crystal & symmetry & case & lab value & functional & remark & result \\
\hline
LaAl & Cmcm & - & - & linear response in r²SCAN & - & electron-phonon mass enhancement parameter λ 0.25 \\
clinopyroxene-type LiO$_3$V & - & - & - & r2SCAN & - & mean atomic volume 12 Å³ per atom \\
Sm$_2$PdP$_2$ & P6$_3$/mmc, #194 & - & - & r2SCAN & - & ΔE$_f$ -1.6 eV atom⁻¹ \\
InNTi$_2$ MAX phase & - & - & - & r²SCAN+rVV10, for the best-conducting or the mean polarisation & above a zero of ε1 at 0.75 eV that is too damped to count & lowest plasmon energy (best-conducting or mean polarization) 14.52 eV \\
CSc & Pnma & element: C, hole: whole & - & r²SCAN, with a whole hole & - & first inflection point of the C K-edge with a full core hole 282.4 eV; photon energy of the first C K-edge NEXAFS peak (FCH) 287.3 eV; cross-section σ at the first carbon K-edge NEXAFS peak with a full 1s hole 2.586 Mb; energy of the strongest C K-edge peak (full core hole) 287.3 eV \\
BaHg$_2$O$_3$ & Immm & - & - & r2SCAN & - & magnetization M 0.0 μB per atom \\
In$_2$MoO$_6$ & P321 & - & - & r²SCANh & - & calculated bandgap 3.2 eV \\
Cu$_2$GeMnS$_4$ & Pmn2$_1$ & - & - & r2SCAN & - & ΔE$_f$ -0.6 eV atom⁻¹ \\
zeta-Mn2N & Pbcn & - & - & r2SCAN & - & shear elastic modulus 86 GPa; E 205 GPa \\
B$_3$CHf$_3$ & Cmcm & - & - & r2SCAN & - & theoretical density 11.89 g/cc; energy above the convex hull of competing phases 37 meV atom⁻¹; cohesive energy of the solid 7.48 eV atom⁻¹; electronic DOS g(E$_F$) 0.25 per eV per atom \\
Ga$_{12}$O$_{19}$Sr & P6$_3$mc & - & - & DD-r²SCANH with spin-orbit coupling & - & DD-r2SCANH minimum direct gap minus fundamental gap 0.00 eV \\
RuZn$_3$ & I4/mmm & - & - & r2SCAN & - & ΔE$_f$ -0.2 eV atom⁻¹ \\
chalcopyrite As$_2$SiZn & I-42d & - & - & r2SCAN & - & r2SCAN electron-phonon coupling constant λ at a doping of 0.1 holes per atom 0.45; r2SCAN ω$_{ln}$ for hole doping of 0.1 per atom 15.9 meV; superconducting critical temperature T$_c$ at a hole doping of 0.1 per atom (anisotropic theory, r2SCAN) 1.1 K; superconducting T$_c$ at 0.1 holes/atom (r2SCAN) 1.1 K \\
HgZn2SeS2 & Cmc21 & - & - & r2SCAN & - & r2SCAN high-frequency relative permittivity 6.69 \\
AgCaF$_4$ & I4/mcm & - & - & r2SCAN & - & ΔE$_f$ -2.8 eV atom⁻¹ \\
HfIr$_2$Zn & Fm-3m & - & - & Eliashberg theory (on r²SCAN's linear response, with PBEsol's spin-orbit correction) & - & Sommerfeld constant from r2SCAN with any spin-orbit coupling correction included 0.75 mJ/(mol K²); superconducting transition temperature from anisotropic Eliashberg theory in r2SCAN, including any correction for spin-orbit coupling 0.0 K; EPC constant λ (r2SCAN, SOC-corrected where applicable) 0.05; isotropic Eliashberg T$_c$ (r2SCAN, SOC-corrected where applicable) 0.0 K; λ⟨ω²⟩ 10.8 meV²; α²F-weighted log-average phonon energy from r2SCAN, including any correction for SOC 12.4 meV \\
brannerite-type CuO$_6$V$_2$ & C2/m & - & - & r²SCAN+U & - & calculated bandgap 2.0 eV \\
LaNb7O12 & P21/c & - & - & r²SCAN+rVV10 & - & theoretical density 6.59 g/cc; energy above the convex hull of competing phases -17 meV atom⁻¹; cohesive energy of the solid 7.14 eV atom⁻¹ \\
Ba$_2$BiSn$_2$ & P4/mbm & - & - & Meep, on r²SCAN+rVV10 & - & extinction ratio of the wire-grid polariser at a wavelength of 193 nm 10.1 dB; TM transmittance of the wire-grid polarizer at 193 nm 25 % \\
Bi$_4$La$_2$O$_9$ & C2 & - & - & r²SCAN+rVV10 & - & bulk modulus 87 GPa \\
GaPd$_3$Sc$_2$ & P-3m1 & (0001) surface & - & r2SCAN & - & work function Φ 4.6 eV \\
S$_3$Y$_2$ & R-3c & - & - & r2SCAN & - & BTE-calculated LTC along the a axis at room temperature using r2SCAN 5.51 W/(m K); b-axis κ$_l$ at room temperature obtained by solving the BTE with the r²SCAN functional 5.51 W/(m K); c-axis lattice thermal conductivity at room temperature from the Boltzmann transport equation with r2SCAN 6.62 W/(m K); phonon MFP at 50% of cumulative κ$_L$ at room temperature from the Boltzmann transport equation with r2SCAN 59.2 nm; isotropic average of the lattice thermal conductivity tensor at room temperature without isotopic disorder (phonon Boltzmann equation, r2SCAN meta-GGA) 5.89 W/(m K); proportion of heat-carrying phonon scattering due to four-phonon interactions in an r2SCAN BTE calculation at room temperature 5.3 % \\
BBaBiO$_4$ & Pnma & (201) surface & - & r2SCAN & - & surface energy σ 0.4 J m⁻² \\
CuAl2AsSe2 & I-4m2 & - & - & HSE06 & - & calculated minimum direct band gap 1.83 eV; calculated band gap including spin-orbit coupling 1.77 eV; theoretical density 4.36 g/cc; energy above the convex hull of competing phases 15 meV atom⁻¹ \\
CdNi$_2$O$_6$Te & R3 & - & - & HSE06, on the structure from r²SCAN+U & - & optical dielectric constant ε$_∞$ calculated with HSE06 4.22 \\
β-CNb$_2$ & - & - & - & r2SCAN & - & shear elastic modulus 126 GPa; E 323 GPa \\
CoGaZr & P-62m & (11-20) surface & - & r2SCAN & - & surface energy σ 2.1 J m⁻² \\
Ca$_7$Ge$_3$N$_2$ & C2/m & temperature: 300 & - & r2SCAN & without scattering by electrons; metallic, and in good metals electrons carry most of the heat; the lattice part leaves out scattering by electrons, so may be too high & r2SCAN Boltzmann-transport lattice thermal conductivity κ$_l$ along the best-conducting direction at room temperature 1.85 W/(m K); isotropic average of the lattice thermal conductivity tensor at room temperature without isotopic disorder (phonon Boltzmann equation, r2SCAN meta-GGA) 1.62 W/(m K); BTE-calculated LTC along the a axis at room temperature using r2SCAN 1.85 W/(m K); b-axis κ$_l$ at room temperature obtained by solving the BTE with the r²SCAN functional 1.73 W/(m K); c-axis lattice thermal conductivity at room temperature from the Boltzmann transport equation with r2SCAN 1.29 W/(m K) \\
alpha-GaGeTe & - & - & density 5.3 g/cm³ (rhombohedral, directly measured, below X-ray density) & r²SCAN+rVV10 & - & theoretical density 5.40 g/cc; energy above the convex hull of competing phases -3 meV atom⁻¹; cohesive energy of the solid 3.48 eV atom⁻¹ \\
InS$_4$Sc$_2$ & C2/m & - & - & r2SCAN & - & bulk modulus 50 GPa \\
Li3MoO4 & P-1 & - & - & r2SCAN & - & theoretical density 4.18 g/cc; energy above the convex hull of competing phases 21 meV atom⁻¹; cohesive energy of the solid 4.97 eV atom⁻¹ \\
SbSe$_3$Te & P2$_1$/m & (010) surface & - & r²SCAN+rVV10 & perhaps lowered by a distortion & surface energy σ 0.2 J m⁻² \\